Calculated properties

| compound | symmetry | case | method | result | experiment |
|---|---|---|---|---|---|
| PtSnTe | Pca21 | - | PBE | volume 23.9 Å³ per atom | - |
| CeRe4B4 | P42/nmc | - | r2SCAN | formation energy -0.25 eV per atom | - |
| Lu3Ni | Cmcm | - | PBE | magnetic moment 0.00 μB per atom | - |
| SrNH | Pnma | - | r2SCAN | density 4.05 g/cm³; energy above competing phases 26 meV/atom; cohesive energy 3.77 eV/atom | - |
| alpha-quartz-type boron phosphate | - | - | PET-MAD corrected by r²SCAN | mean linear thermal expansion from 300 K to 1200 K in dynamics under a potential corrected by DFT 12.7 10⁻⁶/K; size of the mean linear thermal expansion from 300 to 1200 K 12.7 10⁻⁶/K; largest less least expansion among the cell's axes, from 300 K to 1200 K, in dynamics under a potential corrected by DFT 8.6 10⁻⁶/K | - |
| La3Sb2Te | Immm | - | r2SCAN | bulk modulus 57 GPa | - |
| BePdF6 | P-1 | - | r²SCAN+rVV10 | density 4.29 g/cm³; cohesive energy 3.87 eV/atom | - |
| ytterbium oxychloride | R-3m | - | r2SCAN | density 6.54 g/cm³; energy above competing phases -101 meV/atom; cohesive energy 5.12 eV/atom | - |
| barium imide | Pnma | - | r2SCAN | density 4.75 g/cm³; energy above competing phases -77 meV/atom; cohesive energy 3.79 eV/atom | - |
| K2NiFeO4 | I-4 | - | r2SCAN | volume 15.2 Å³ per atom | - |
| rubidium auride | Fm-3m | - | r2SCAN | magnetic moment 0.00 μB per atom | - |
| Nb2Si | I4/mcm | (211) surface | r2SCAN | surface energy 2.53 J/m² | - |
| RbAuCl2 | C2/m | - | HSE06 with spin-orbit coupling | computed band gap 4.18 eV | - |
| arsenopyrite-type FeAsSe | - | - | PBEsol | density 7.61 g/cm³ | density = 7.24 g/cm³ (arsenopyrite type, 298 K, X-ray density) |
| Tl2Se3 | Cmc21 | no spin | r²SCAN+rVV10 | formation energy -0.27 eV per atom | - |
| SrNi2O2 | I41/amd | - | r2SCAN | formation energy -1.43 eV per atom | - |
| PdIn | P213 | - | derived from the RPA on formation and cohesion (on PBEsol's orbitals) | formation energy of a compound per In atom by the RPA -1.20 eV | - |
| LaBiAl2O6 | Pmc21 | - | r2SCAN | volume 11.0 Å³ per atom | - |
| Ni2CuSn | Fm-3m | - | r2SCAN | centre of the filled Cu d states -3.05 eV | - |
| Ta2Ni9Zn | P4/mmm | - | r2SCAN | volume 11.7 Å³ per atom | - |
| strontium tantalum oxynitride | P4/mbm | - | PBE | density 7.89 g/cm³; energy above competing phases 51 meV/atom; cohesive energy 6.60 eV/atom | - |
| Mg7Zr3As4Se6 | P3m1 | no spin | r²SCAN+rVV10 | density 4.96 g/cm³; cohesive energy 4.30 eV/atom; states at Fermi level 0.163 per eV per atom | - |
| Mg6O5(OH)2 | R-3m | - | r²SCAN+rVV10 | density 3.31 g/cm³; energy above competing phases 11 meV/atom; cohesive energy 5.01 eV/atom | - |
| La2Se2S | Pnma | - | HSE06 | formation energy -2.34 eV per atom | - |
| Cs2SnO2S | Cmcm | - | r²SCAN+rVV10 | formation energy -1.69 eV per atom | - |
| LiLa2TaO6 | P21/c | - | HSE06 | computed band gap 5.63 eV | - |
| calcium sulfate | I41/a | - | DD-r²SCANH | computed band gap 10.50 eV | - |
| RbBiHf2O6 | Pmm2 | - | HSEsol | computed band gap 4.93 eV | - |
| Mn5O9 | P2/m | - | r²SCAN+U | magnetic moment 0.00 μB per atom | - |
| ZrCdZn | P63/mmc | - | PBEsol | formation energy -0.18 eV per atom | - |
| β-SbO2 | C2/c | - | r²SCAN+D3 | formation energy -1.54 eV per atom | Sb2O4 (orthorhombic, Pna21): formation enthalpy = -214 kcal/mol (298 K) |
| MnGaSb2O6 | P-1 | - | r²SCAN+rVV10 | Young's modulus 67 GPa | - |